| crystal | space group | case | method | remark | result |
|---|---|---|---|---|---|
| Mn5Si3-type Zr5Si3 | P63/mcm | (0001) surface, ending in Zr3Si3 over 2 Zr | r2SCAN | - | vacuum work function 4.0 eV |
| monoclinic HfO2 | P21/c | N on O's site next to N on O's site | r2SCAN | N_O–N_O(+6) may not be converged | binding energy E_b (N_O^2+ + N_O^4+ -> (N_O–N_O)^6+, positive = bound) 1.52 eV |
| BaPd5 | P6/mmm | (10-11) surface, ending in half a plane of Pd over Pd and BaPd2 | r2SCAN | - | tensile surface stress τ averaged over in-plane directions 1.2 N/m |
| Bi2 Ga1 Y6(0001) | P-62m, No. 189 | top layer Y3Ga, then Y3Bi2 | r2SCAN+rVV10 | - | vacuum work function 3.4 eV |
| X2-Er2SiO5(001) | C2/c, No. 15 | top layer Er, then O, O, O, Er and 2 O, from the bulk band edges | HSE06 | 4f levels left out | conduction band minimum below the vacuum level 0.3 eV |
| AgMgGaF6 | P-31c | Ag on Mg's site | r2SCAN with HSE06 band edges | further charges may be stable | zero-phonon line for electron capture in charge state 0 2.90 eV; structural relaxation energy after a defect of charge 0 captures an electron 1.21 eV; average phonon energy ⟨ħω⟩ for electron trapping at a defect of charge 0 43 meV; classical electron capture barrier ΔE_b (initial charge 0) 0.58 eV; peak photon energy emitted if electron capture by the 0 charge state is radiative 1.68 eV; emission linewidth at 300 K for electron capture by the 0 charge state 0.65 eV |
| theta-Al2O3 | C2/m, No. 12 | pair made of gallium incorporated on the aluminum sublattice and silicon incorporated on the aluminum sublattice | PBE0 | - | (+/-) charge transition level above the VBM 6.18 eV |
| orthorhombic Bi2Se3 | - | nitrogen incorporated on the selenium sublattice, 4c site at fractional coordinates (0.22, 0.25, 0.3), growth optimized for forming this defect | r2SCAN+rVV10 with HSE06 band edges | - | energy of formation for net charge +3 with the electron chemical potential at the VBM 2.27 eV; energy of formation for net charge +2 with the electron chemical potential at the VBM 2.39 eV; energy of formation for net charge -1 with the electron chemical potential at the VBM 3.66 eV |
| LiHgOCl | Pmma | - | r2SCAN+rVV10 | - | exfoliation energy 73.3 meV/Å^2; energy cost per atom of exfoliating a layer 149 meV/atom; exfoliation energy of the unrelaxed monolayer 89.5 meV/Å^2 |
| TaSbO5 | C2/c, No. 15 | configurationally random alloy | r2SCAN | - | mean nearest-neighbor Ta–O bond distance 2.00 Å; mean nearest-neighbor Sb–O bond distance 1.99 Å |
| Cd4TeSe3 | R3m | - | r2SCAN+rVV10 with HSE06 band edges | - | p-type Fermi-level pinning energy relative to the valence band maximum -0.41 eV; n-type doping limit (E_CBM − E_F) -0.75 eV |
| Ge1 O4 Sr2 | Fddd, No. 70 | arsenic incorporated on the germanium sublattice | r2SCAN with HSE06 band edges | - | zero-phonon line energy E_ZPL for capture of a hole by the defect with charge -1 3.96 eV; relaxation energy for hole capture in charge state -1 1.38 eV; average phonon energy for hole capture in charge state -1 56 meV; lower-bound Huang-Rhys factor for capture of a hole by the defect with charge -1 24.6; classical barrier ΔE_b for non-radiative hole capture in the -1 charge state 1.21 eV; emission peak energy for radiative hole capture in charge state -1 2.58 eV |
| Ag2 Cd1 S2 Se2 Sn1 | Fmm2, No. 42 | nitrogen incorporated on the sulfur sublattice, at the chemical potential limit most favorable to the defect | r2SCAN+rVV10 with HSE06 band edges | - | energy of formation for net charge 0 with the electron chemical potential at the VBM 4.00 eV; energy of formation for net charge -1 with the electron chemical potential at the VBM 4.09 eV |
| N3 Ta1 Zn2 | Cmc21, No. 36 | antisite tantalum on the zinc sublattice, μ_i fixed by the host's decomposition phases | r2SCAN with HSE06 band edges | - | energy of formation for net charge +3 with the electron chemical potential at the VBM -3.70 eV; energy of formation for net charge +2 with the electron chemical potential at the VBM -1.72 eV; energy of formation for net charge +1 with the electron chemical potential at the VBM 0.33 eV; energy of formation for net charge 0 with the electron chemical potential at the VBM 3.38 eV; energy of formation for net charge -1 with the electron chemical potential at the VBM 6.74 eV |
| Ge1 Ni4 Si3(10-1) | Pm, No. 6 | top layer half a layer of Si, then Ge and, on the other side, top layer half a layer of Si, then Si and Ni | r2SCAN | - | mean surface excess energy per unit area 1.85 J m-2; average tensile surface stress (τ_11 + τ_22)/2 1.7 N/m |
| Ni1 Sn1 Y1(10-10) | P-62m, No. 189 | top layer half a layer of Ni1 Sn1 Y1, then Sn | r2SCAN | - | vacuum work function 3.9 eV |
| B1 Ca1 N3 Sr2(101) | P4/mmm, No. 123 | top layer half a layer of Ca, then Sr | r2SCAN | - | tensile surface stress τ averaged over in-plane directions -0.8 N/m |
| F5 Sr1 Y1 | C2/c, No. 15 | thulium incorporated on the yttrium sublattice, at the chemical potential limit most favorable to the defect | r2SCAN with HSE06 band edges | further charges may be stable | energy of formation for net charge 0 with the electron chemical potential at the VBM 0.10 eV |
| Ca4As2S | I-42d | (100) surface, ending in half a plane of S over 2 Ca, from the bulk band edges | HSE06 | - | VBM depth below vacuum 4.0 eV |
| rock-salt PbTe | Fm-3m | Tl on Pb's site | r2SCAN+rVV10 with HSE06 band edges | further charges may be stable | (0/-) charge transition level above the VBM 0.04 eV; (0/-) charge transition level below the CBM 1.11 eV |
| Ag2 Cd1 Ge1 Se2 Te2 | C2, No. 5 | - | r2SCAN+rVV10 with HSE06 band edges | - | p-type Fermi-level pinning energy relative to the valence band maximum 0.20 eV; n-type doping limit (E_CBM − E_F) 0.22 eV |
| In1 S3 Y1 | Ama2, No. 40 | - | r2SCAN+rVV10 | - | exfoliation energy 11.3 meV/Å^2; energy cost per atom of exfoliating a layer 30 meV/atom; exfoliation energy relative to a lower-energy bulk stacking 15.9 meV/Å^2; monolayer E_vac − E_VBM 7.11 eV; electron affinity E_EA of the free-standing monolayer 4.36 eV |
| Cd1 Cl3 Rb1 | Pnma, No. 62 | missing cadmium atom, at the chemical potential limit most favorable to the defect | r2SCAN+rVV10 with HSE06 band edges | - | formation energy ΔE_f with the Fermi level at the center of the bandgap 1.58 eV |
| GaSe2 | P1 | Se vacancy, site 1a at 0.5 0.89 0.24, in the growth that favours it most | r2SCAN+rVV10 with HSE06 band edges | From another starting structure this defect rearranged the whole cell, so a lower form exists, its energies are upper limits, and its levels may be wrong | energy of formation for net charge 0 with the electron chemical potential at the VBM 0.85 eV; energy of formation for net charge -1 with the electron chemical potential at the VBM 1.87 eV; energy of formation for net charge -2 with the electron chemical potential at the VBM 3.41 eV |